Computed values

| Crystal | Symmetry | System | Functional | Remark | Result |
|---|---|---|---|---|---|
| indium gallium zinc oxide | P2/m | N–H complex (N_{O}–H_{i}), cation-ordered model, O sublattice site surrounded by 2 Ga + 2 Zn at 2.03 Å on average, spin moment 1 μB at charge +1 and 0 μB at charge 0, higher-energy local minimum at charge 0 | r2SCAN | one charge is never the lowest (negative U); the pair isn't bound at some charges; this method missed its lab check | ε(0/+) − Ev 0.58 eV; donor ionization energy (0/+) 1.22 eV |
| Pb on Te's site in free-standing monolayer 2H-MoTe2 | - | - | rev-vdW-DF2 | such values missed their lab check | ε(2−/−) − Ev 1.45 eV; Ec − ε(2−/−) -0.34 eV; CTL (-1/-2) w.r.t. vacuum -3.63 eV |
| monoclinic HfO2 | P21/c | Si on Hf's site next to a vacancy of O, on the O site with 3 Hf neighbours at a mean 2.08 Å, net spin 0 μB at charge +2 and 1 μB at charge +1 | HSE06 | one charge is never the lowest (negative U) | ε(+/2+) − Ev 4.28 eV; Ec − ε(+/2+) 1.44 eV |
| diamond cubic elemental silicon | Fd-3m | Zn–Zn complex (Zn_{Si}–Zn_{Si}), net magnetization 2 μB (q = 0), 1 μB (q = -1) | DD-r²SCAN | the spin is unsure | acceptor ionization energy (−/0) 0.30 eV; Ec − ε(−/0) 0.85 eV |
| Se on S's site in free-standing monolayer GeS (puckered) | - | - | rev-vdW-DF2 | depends on the cell's size; its spin or shape changed in this method; such values missed their lab check | ε(0/+) − Ev -1.16 eV; donor ionization energy (0/+) 2.82 eV; CTL (+1/0) w.r.t. vacuum -6.32 eV |
| Zn4SeS3 | P-43m | Ir on Zn's site, an ordered alloy | r²SCAN with HSE06 band edges | spin-orbit coupling matters here, and is left out; less sure for a partly filled d or f shell; a charge may not be stable; the host's gap may be too narrow | ε(2−/−) − Ev 2.85 eV; Ec − ε(2−/−) 0.19 eV |
| A-type lanthanum(III) oxide | - | La-site Ge (Ge_{La}), net magnetization 1 μB (q = -2), 0 μB (q = -3) | DD-r²SCAN | one charge is never the lowest (negative U); it has rearranged away from the named sites | ε(3−/2−) − Ev 4.71 eV; Ec − ε(3−/2−) 1.32 eV |
| Al7BN8 | Cm | Al-site Pt (Pt_{Al}), alloy with ordered site occupancy, 4b crystallographic site with 4 adjacent nitrogen atoms, 1.90 Å away on average | HSE06 | spin-orbit coupling matters here, and is left out; less sure for a partly filled d or f shell; the host's gap may be too narrow | ε(+/3+) − Ev 0.68 eV; Ec − ε(+/3+) 4.37 eV; ε(0/+) − Ev 2.03 eV; donor ionization energy (0/+) 3.02 eV; acceptor ionization energy (−/0) 2.58 eV; Ec − ε(−/0) 2.46 eV |
| monoclinic ZrO2 | P21/c | Nb on Zr's site next to interstitial H, in its lowest form at each charge | HSE06 | not checked against measurements | ε(0/+) − Ev 3.65 eV; rate of change with pressure of ET − EV for the (+1/0) level -8 meV/GPa; d[EC − ε(+1/0)]/dP 5 meV/GPa |
| O_i defect in amorphous In-Ga oxide, cation ratio In:Ga = 3:1 | - | where, in charge state 0, a peroxide bond joins an O lying 2.11 and 2.13 Å from two In atoms to an O lying 2.12 Å from In and 2.14 Å from Ga | r2SCAN | a learned potential made the glass; not checked against measurements, and a related check on crystals missed; one site in one model; includes a lasting rearrangement of the glass | ε(2−/0) − Ev 0.59 eV |
| rhombohedral barium titanium oxide | R3m | O-site Se (Se_{O}) | HSE06 | the host's gap is unsure | ε(2+/4+) − Ev 1.38 eV; Ec − ε(2+/4+) 2.78 eV; ε(0/2+) − Ev 1.73 eV; Ec − ε(0/2+) 2.43 eV |
| O_i defect in amorphous Ga-Zn oxide, cation ratio Ga:Zn = 2:1 | - | at a site where it rests at charge 0 as a peroxide ion, with O bonded to Ga at 1.89 Å, Ga at 2.00 Å, Zn at 2.45 Å, and O bonded to Zn at 1.97 Å, Ga at 2.07 Å | r2SCAN | a learned potential made the glass; not checked against measurements, and a related check on crystals missed; one site in one model | ε(2−/0) − Ev 0.77 eV |
| magnesium monoxide | Fm-3m | N–N complex (N_{O}–N_{O}), lowest-energy configuration for each charge state | DD-r²SCAN | not checked against measurements | ε(−/2+) − Ev 3.36 eV; rate of change with pressure of ET − EV for the (+2/-1) level -14 meV/GPa; d[EC − ε(+2/-1)]/dP 79 meV/GPa |
| interstitial Y in a-Si:H with 10 at.% H | - | average of the lowest-energy sites of the cells | DD-PBE0 on r²SCAN geometries | not checked against measurements; a learned potential made the glass; charge or spin leaves the guest in some cells | ε(2+/3+) − Ev 0.09 eV; ε(+/2+) − Ev 0.40 eV |
| ordered Mg0.5Zn0.5O | Pmc2_1 | Zn-site Cr (Cr_{Zn}), ordered alloy | r²SCAN with HSE06 band edges | less sure for a partly filled d or f shell; an unsure finite-size correction; the host's gap may be too narrow; this method missed its lab check | ε(+/2+) − Ev 1.97 eV; Ec − ε(+/2+) 1.90 eV |
| ferroelectric lithium metaniobate | - | O-site Br (Br_{O}) | DD-RSH-CAM | a lower state may be missing; this method missed its lab check | ε(+/5+) − Ev 2.46 eV; Ec − ε(+/5+) 3.73 eV; ε(0/+) − Ev 5.16 eV; donor ionization energy (0/+) 1.03 eV; acceptor ionization energy (−/0) 5.58 eV; Ec − ε(−/0) 0.61 eV |
| bixbyite indium sesquioxide | - | Ga–O complex (Ga_{In}–O_{i}), lowest-energy configuration for each charge state | HSE06 | not checked against measurements | ε(0/+) − Ev 1.11 eV; rate of change with pressure of ET − EV for the (+1/0) level -11 meV/GPa; d[EC − ε(+1/0)]/dP 48 meV/GPa |
| an extra Ir atom in amorphous LaAlO3 | - | mean over cells' lowest sites | HSE06 on r²SCAN geometries | not checked against measurements; a learned potential made the glass | ε(2+/3+) − Ev 1.89 eV; ε(+/2+) − Ev 2.42 eV; ε(−/+) − Ev 3.25 eV |
| an adatom of In on free-standing monolayer GaS | - | - | rev-vdW-DF2 | such values missed their lab check | ε(0/+) − Ev 1.92 eV; donor ionization energy (0/+) 0.51 eV; CTL (+1/0) w.r.t. vacuum -4.53 eV; acceptor ionization energy (−/0) 2.22 eV; Ec − ε(−/0) 0.20 eV; CTL (0/-1) w.r.t. vacuum -4.22 eV |
| orthorhombic antimony(III) selenide | - | Se-site N (N_{Se}), at the 4c position, 3 × Sb at ⟨d⟩ = 2.87 Å | DD-RSH-CAM | a charge may not be stable; this method missed its lab check | ε(2+/4+) − Ev 0.14 eV; Ec − ε(2+/4+) 1.23 eV; ε(+/2+) − Ev 0.19 eV; Ec − ε(+/2+) 1.18 eV |
| alpha-quartz GeO2 | P3121 | F on O's site, net spin 1 μB at charge 0 and 0 μB at charge -1, in a metastable form at charge 0 | HSE06 | one charge is never the lowest (negative U); it has rearranged away from the named sites | acceptor ionization energy (−/0) 3.80 eV; Ec − ε(−/0) 1.78 eV |
| InAl3P4 | P-43m | Pt on Al's site, an ordered alloy | DD-RSH-CAM | spin-orbit coupling matters here, and is left out; less sure for a partly filled d or f shell | ε(0/+) − Ev 0.75 eV; donor ionization energy (0/+) 1.79 eV; acceptor ionization energy (−/0) 1.32 eV; Ec − ε(−/0) 1.23 eV; ε(2−/−) − Ev 2.03 eV; Ec − ε(2−/−) 0.52 eV |
| ordered GeSe0.75S0.25 | P-1 | Pd interstitial (Pd_{i}), ordered alloy | r²SCAN+rVV10 with HSE06 band edges | a lower state may be missing; less sure for a partly filled d or f shell; a charge may not be stable | ε(0/2+) − Ev 0.22 eV; Ec − ε(0/2+) 1.23 eV |
| Al3YN4 | Cm | Y-site Pd (Pd_{Y}), ordered alloy | HSE06 | less sure for a partly filled d or f shell; the host's gap may be too narrow | ε(+/3+) − Ev 0.48 eV; Ec − ε(+/3+) 3.25 eV; ε(0/+) − Ev 1.18 eV; donor ionization energy (0/+) 2.55 eV; acceptor ionization energy (−/0) 1.81 eV; Ec − ε(−/0) 1.92 eV |